Computed values

thermal RuAl ALD with the precursor RuCl4 pulsed before the co-reactant AlH3(N(CH3)3) on aluminum-terminated RuAl(100), doses: 10 Pa for 2 s then 100 Pa for 10 s, with 5 s purges by a mean-field microkinetic model on r2SCAN+rVV10//rev-vdW-DF2 (worse than guessing on published processes) (remark: this model missed its lab check; growth from the precursor alone may be false; some by-products' volatility is assumed; the precursor may be bound too weakly, as this method favours another spin; no growth of RuAl; that may be false, as this functional puts deposition too far uphill; not yet steady) -> net Al atom uptake per ALD cycle at 200 °C 0.00 atoms/nm², net Ru atom uptake per ALD cycle at 200 °C 0.069 atoms/nm²
thermal ALD of CuAl2 on Al-terminated θ-CuAl2(001) from [CuCl]3, then Al(CH3)3, doses: 10 Pa for 2 s then 100 Pa for 10 s, with 5 s purges by a mean-field microkinetic model on RPBE//rev-vdW-DF2 (worse than guessing on published processes) (remark: this model missed its lab check; growth from the precursor alone may be false; saturation is unsure, as dense layers rebuild the surface; self-limited growth, off the film's composition, with solid C favoured) -> net Al atom uptake per ALD cycle at 300 °C 0.24 atoms/nm², net Cu atom uptake per ALD cycle at 300 °C 3.1 atoms/nm²
thermal ALD of Al$_{3}$Sc on Al/Sc-terminated Al$_{3}$Sc(111) using ScCl$_{3}$ and then Al(C$_{2}$H$_{5}$)$_{3}$, doses: 10 Pa for 2 s then 100 Pa for 10 s, with 5 s purges by a mean-field microkinetic model on rev-vdW-DF2 (worse than guessing on published processes) (remark: this model missed its lab check; no growth of Al3Sc, with solid C favoured; that may be false, as this functional puts deposition too far uphill; not yet steady; growth may be false, as a reactant would probably just condense; a gap in growth may be false, as a full layer can jam in the model) -> net Al atom uptake per ALD cycle at 300 °C 0.13 atoms/nm², net Sc atom uptake per ALD cycle at 300 °C 0.00 atoms/nm²
TiI4/purge/Al(CH3)3/purge/H2/purge thermal ALD cycle for TiAl on γ-TiAl(110) (Al-terminated), doses: 10 Pa for 2 s then 100 Pa for 10 s then 100 Pa for 10 s, with 5 s purges by a mean-field microkinetic model on RPBE//rev-vdW-DF2 (worse than guessing on published processes) (remark: this model missed its lab check; saturation is unsure, as dense layers rebuild the surface; no growth of TiAl, with solid C favoured; that may be false, as this functional puts deposition too far uphill; the co-reactant alone keeps depositing its own metal; not yet steady) -> net Al atom uptake per ALD cycle at 300 °C 0.31 atoms/nm², net Ti atom uptake per ALD cycle at 300 °C 0.00 atoms/nm²
thermal ALD of IrAl on Al/Ir-terminated IrAl(110) from Ir(EtCp)(cod), then Al(CH3)2Cl, then H2, doses: 10 Pa for 2 s then 100 Pa for 10 s then 100 Pa for 10 s, with 5 s purges, cod: 1,5-cyclooctadiene by a mean-field microkinetic model on optB88-vdW//rev-vdW-DF2 (worse than guessing on published processes) (remark: this model missed its lab check; the model has no sink for the precursor's carbon, so any that stays limits growth; saturation is unsure, as dense layers rebuild the surface; no growth of IrAl, with solid C favoured; that may be false, as this functional puts deposition too far uphill; not yet steady) -> net Al atom uptake per ALD cycle at 200 °C 0.089 atoms/nm², net Ir atom uptake per ALD cycle at 200 °C 0.00 atoms/nm², net Al atom uptake per ALD cycle at 400 °C 0.15 atoms/nm², net Ir atom uptake per ALD cycle at 400 °C 0.024 atoms/nm²
thermal ALD of NiAl on Al/Ni-terminated NiAl(110) from NiCp(NO), then AlH3(N(CH3)3), doses: 10 Pa for 2 s then 100 Pa for 10 s, with 5 s purges by a mean-field microkinetic model on RPBE//rev-vdW-DF2 (worse than guessing on published processes) (remark: this model missed its lab check; the model has no sink for the precursor's carbon, so any that stays limits growth; saturation is unsure, as dense layers rebuild the surface; the cycles deposit an excess of the co-reactant's metal; the co-reactant alone keeps depositing its own metal) -> net Al atom uptake per ALD cycle at 100 °C 440000 atoms/nm², net Ni atom uptake per ALD cycle at 100 °C 0.00 atoms/nm², net Al atom uptake per ALD cycle at 200 °C 1.2e+07 atoms/nm², net Ni atom uptake per ALD cycle at 200 °C 0.00 atoms/nm², net Al atom uptake per ALD cycle at 300 °C 1.2e+07 atoms/nm², net Ni atom uptake per ALD cycle at 300 °C 0.00 atoms/nm²
thermal ALD of CoAl on Al/Co-terminated CoAl(110) from Co(EtCp)2, then Al(CH3)3, doses: 10 Pa for 2 s then 100 Pa for 10 s, with 5 s purges by a mean-field microkinetic model on r2SCAN+rVV10//rev-vdW-DF2 (worse than guessing on published processes) (remark: this model missed its lab check; the model has no sink for the precursor's carbon, so any that stays limits growth; the slab's lower magnetic state isn't used; no growth of CoAl, with solid C favoured; that may be false, as this functional puts deposition too far uphill; not yet steady) -> net Al atom uptake per ALD cycle at 100 °C 0.00 atoms/nm², net Co atom uptake per ALD cycle at 100 °C 0.00 atoms/nm²
RhAl film growth on RhAl(110) (Al/Rh termination) from Rh(CH$_{2}$CHCH$_{2}$)$_{3}$–Al(N(CH$_{3}$)$_{2}$)3–H$_{2}$ thermal ALD cycles, doses: 10 Pa for 2 s then 100 Pa for 10 s then 100 Pa for 10 s, with 5 s purges by a mean-field microkinetic model on r2SCAN+rVV10//rev-vdW-DF2 (worse than guessing on published processes) (remark: this model missed its lab check; the model has no sink for the precursor's carbon, so any that stays limits growth; self-limited growth, off the film's composition) -> net Al atom uptake per ALD cycle at 400 °C 3.3 atoms/nm², net Rh atom uptake per ALD cycle at 400 °C 1.3 atoms/nm²
ABC-type thermal ALD of Al$_{3}$Ta (A = TaF$_{5}$, B = Al(N(CH$_{3}$)$_{2}$)3, C = H$_{2}$) on Al$_{3}$Ta(110) with Al termination, doses: 10 Pa for 2 s then 100 Pa for 10 s then 100 Pa for 10 s, with 5 s purges by a mean-field microkinetic model on rev-vdW-DF2 (worse than guessing on published processes) (remark: this model missed its lab check; saturation is unsure, as dense layers rebuild the surface; the cycles deposit an excess of the co-reactant's metal, off the film's composition; the amount may depend on the film's assumed reach; the co-reactant alone keeps depositing its own metal; the outcome rests on a by-product's vapour pressure, which is very unsure) -> net Al atom uptake per ALD cycle at 400 °C 300 atoms/nm², net Ta atom uptake per ALD cycle at 400 °C 9.2 atoms/nm²
AB-type thermal ALD process for Al$_{3}$Ti on Al-terminated Al$_{3}$Ti(110) (A = Ti(N(CH$_{3}$)$_{2}$)4, B = AlH(CH$_{3}$)$_{2}$), doses: 10 Pa for 2 s then 100 Pa for 10 s, with 5 s purges by a mean-field microkinetic model on optB88-vdW//rev-vdW-DF2 (worse than guessing on published processes) (remark: this model missed its lab check; the model has no sink for the precursor's carbon, so any that stays limits growth; saturation is unsure, as dense layers rebuild the surface; the cycles deposit an excess of the co-reactant's metal, off the film's composition, with solid AlN favoured; the co-reactant alone keeps depositing its own metal) -> net Al atom uptake per ALD cycle at 200 °C 20000 atoms/nm², net Ti atom uptake per ALD cycle at 200 °C 1.6 atoms/nm²